First-principles data

When rhombohedral CdPb$_4$STe$_4$ (space group No. 166) (+0.8% isotropic strain within the (0001) plane) is calculated with MS-PBEl, the calculated smallest direct gap is 0.722 eV.